DFT results

GaInP$_2$ in #31, (100) facet, 6.1 Å film / GGA-PBE / mean distance to the closest neighbouring atom 2.405 angstrom / slab thickness between the outermost nuclei 4.595 angstrom / minimum atomic pair distance r$_{min}$ 2.328 angstrom